PdSn₂ (Fm-3m), ε_[001] = -1.5%, uniaxial | MS0 | computed band gap Eg: 0.0 eV; vs experiment: unstrained PdSn2 (phase not stated): band gap 0 eV (a metal, no gap)
Na₂Li₂TiO₄ (C2/m), at the lattice parameters of Na₂Li₂HfO₄ | r²SCAN+D3(BJ)-ATM | average high-frequency dielectric constant: 3.423 | mean long-wavelength refractive index: 1.850
BaScGeF (P4/nmm), +2% biaxial strain in (110), no Poisson relaxation | BEEF-vdW | strain energy Es: 4.953 meV per atom | mean biaxial stress (tension positive): 1.616 GPa
SrMoIr (P4/nmm) | HSE12s | lowest Γ-point phonon frequency excluding acoustic modes (imaginary reported as negative): 85.40 cm-1
CaScCu₂Si₂ (P-3m1), at the lattice parameters of CaScCu₂Ge₂ | r²SCAN | lowest Γ-point phonon frequency excluding acoustic modes (imaginary reported as negative): 82.81 cm-1
Mg2ZnSTe2 (Imm2) | r²SCAN | crystal density: 3.935 g/cm^3 | mean nearest-neighbour distance: 2.589 Å | a: 4.280 Å | b: 4.336 Å | c-axis lattice parameter: 18.24 Å | avg. NN distance at the Zn site (4 neighbors): 2.543 Å
In₂GaAlAs₄ (I-42m) | PET-MAD-S 1.6 (machine-learned potential) | mean phonon thermal conductivity κph at a temperature of 300 K: 19.06 W/mK | in-plane (⊥ c) lattice thermal conductivity at 300 K: 20.28 W/mK | κL,c(300 K): 16.62 W/mK | average lattice thermal conductivity of the isotopically pure crystal at 300 K: 19.13 W/mK
Fr₂LiScBr₂Cl₄ (I4/mmm) | AM05 | volume: 30 A^3/atom
MoPtNi₂ (I-4m2) | MACE-MPA-0 (machine-learned potential) | volume: 13 A^3/atom
ordered GaTe₀.₂₅S₀.₇₅ (P3m1), (0001) in-plane biaxial strain of -1.5% | HSE06+D3(BJ) | volume: 22 A^3/atom
ZrTiSe3Te (P3m1) | rVV10 (remark: without LO-TO splitting) | maximum zone-center phonon frequency (no LO-TO splitting): 271 cm-1
HfZrSe₂Te₂ (P-3m1), (0001) in-plane biaxial strain of -1% | r²SCAN+D3(BJ) | lowest Γ-point phonon frequency excluding acoustic modes (imaginary reported as negative): 21.77 cm-1